First-principles data

RbSrDyCl6 in P-31c, no. 163 / r2SCAN+rVV10 shifted to the HSE06 gap (remark: 4f levels left out) / direct absorption edge (α = 1 μm⁻¹): 6.98 eV / calculated optical absorption onset relative to Eg: 0.05 eV / direct absorption edge (α = 10 μm⁻¹): 7.07 eV / α_dir(589 nm): 0.00 per μm / theoretical maximum power conversion efficiency of a 0.5 μm thick solar cell from direct absorption: 0.0 %
Nd6CdSi2S14 in P3, no. 143 / r2SCAN shifted to the HSE06 gap (remark: 4f levels left out) / direct absorption edge (α = 1 μm⁻¹): 3.26 eV / calculated optical absorption onset relative to Eg: 0.56 eV / direct absorption edge (α = 10 μm⁻¹): 3.61 eV / α_dir(589 nm): 0.00 per μm / theoretical maximum power conversion efficiency of a 0.5 μm thick solar cell from direct absorption: 4.2 %
Fr2GaF5 in P4/mmm, no. 123 / r2SCAN shifted to the HSE06 gap / direct absorption edge (α = 1 μm⁻¹): 7.42 eV / calculated optical absorption onset relative to Eg: 0.20 eV / direct absorption edge (α = 10 μm⁻¹): 9.26 eV / α_dir(589 nm): 0.00 per μm / theoretical maximum power conversion efficiency of a 0.5 μm thick solar cell from direct absorption: 0.0 %
La2WTe6O18 in P3c1, no. 158 / r2SCAN+rVV10 shifted to the HSE06 gap / direct absorption edge (α = 1 μm⁻¹): 4.03 eV / calculated optical absorption onset relative to Eg: 0.28 eV / direct absorption edge (α = 10 μm⁻¹): 4.48 eV / α_dir(589 nm): 0.00 per μm / theoretical maximum power conversion efficiency of a 0.5 μm thick solar cell from direct absorption: 0.1 %
potassium yttrium polyphosphate (KYP4O12) in P2_1, no. 4 / r2SCAN shifted to the HSE06 gap / direct absorption edge (α = 1 μm⁻¹): 8.11 eV / calculated optical absorption onset relative to Eg: 0.67 eV / direct absorption edge (α = 10 μm⁻¹): 8.67 eV / α_dir(589 nm): 0.00 per μm / theoretical maximum power conversion efficiency of a 0.5 μm thick solar cell from direct absorption: 0.0 %
Rb2Er2ZrS6 in C2/m / r2SCAN+rVV10 shifted to the HSE06 gap (remark: 4f levels left out) / direct absorption edge (α = 1 μm⁻¹): 3.42 eV / calculated optical absorption onset relative to Eg: 0.65 eV / direct absorption edge (α = 10 μm⁻¹): 3.57 eV / α_dir(589 nm): 0.00 per μm / theoretical maximum power conversion efficiency of a 0.5 μm thick solar cell from direct absorption: 1.4 %
NaMgNiIO6 in P312, no. 149 / r2SCAN shifted to the HSE06 gap / direct absorption edge (α = 1 μm⁻¹): 4.63 eV / calculated optical absorption onset relative to Eg: 0.83 eV / direct absorption edge (α = 10 μm⁻¹): 5.72 eV / α_dir(589 nm): 0.00 per μm / theoretical maximum power conversion efficiency of a 0.5 μm thick solar cell from direct absorption: 0.0 %
NH4ZnBr3 in P1 / r2SCAN+rVV10 shifted to the HSE06 gap / direct absorption edge (α = 1 μm⁻¹): 4.88 eV / calculated optical absorption onset relative to Eg: 0.17 eV / direct absorption edge (α = 10 μm⁻¹): 5.60 eV / α_dir(589 nm): 0.00 per μm / theoretical maximum power conversion efficiency of a 0.5 μm thick solar cell from direct absorption: 0.0 %